With transition-state theory on PBEsol with r2SCAN+rVV10's prefactor, we obtain for an isolated Co adatom on strained Cu(111) (in-plane εxx = εyy = −1.5%) (remark: not checked against measurements; only a scale, as the barrier is under 3 kT) a single-path hopping rate in the most favorable direction at 25 °C of 4.6e+11 s⁻¹, a single-path hopping rate in the most favorable direction at 100 °C of 6.2e+11 s⁻¹, a single-path hopping rate in the most favorable direction at 250 °C of 8.7e+11 s⁻¹ and a single-path hopping rate in the most favorable direction at 400 °C of 1e+12 s⁻¹. With transition-state theory on r2SCAN+rVV10 with RPBE's prefactor, we obtain for a single Al atom adsorbed on Co(0001) (remark: this method missed its lab check on barriers; only a scale, as the barrier is under 3 kT) a single-path hopping rate in the most favorable direction at 400 °C of 1.5e+11 s⁻¹. Calculations on a single Cu adatom on one pseudomorphic layer of Ag grown on W(110) with transition-state theory on r2SCAN+rVV10 (remark: not checked against measurements; the clean slab's structure differs between functionals; the added element's arrangement is assumed) yield a single-path hopping rate in the most favorable direction at 25 °C of 1.9e+07 s⁻¹, a single-path hopping rate in the most favorable direction at 100 °C of 2e+08 s⁻¹, a single-path hopping rate in the most favorable direction at 250 °C of 2.9e+09 s⁻¹ and a single-path hopping rate in the most favorable direction at 400 °C of 1.3e+10 s⁻¹. With transition-state theory on r2SCAN+rVV10, we obtain for a single Ru adatom on Ru(0001) (remark: this method missed its lab check on barriers; functionals disagree on its spin) a single-path hopping rate in the most favorable direction at 25 °C of 130000 s⁻¹, a single-path hopping rate in the most favorable direction at 100 °C of 3.9e+06 s⁻¹, a single-path hopping rate in the most favorable direction at 250 °C of 1.9e+08 s⁻¹ and a single-path hopping rate in the most favorable direction at 400 °C of 1.7e+09 s⁻¹. With transition-state theory on PBEsol, we obtain for a single Ti atom adsorbed on Mo(100) (remark: the same calculation in r2SCAN+rVV10 missed its lab check on barriers) a single-path hopping rate in the most favorable direction at 25 °C of 0.32 s⁻¹, a single-path hopping rate in the most favorable direction at 100 °C of 140 s⁻¹, a single-path hopping rate in the most favorable direction at 250 °C of 150000 s⁻¹ and a single-path hopping rate in the most favorable direction at 400 °C of 7.1e+06 s⁻¹.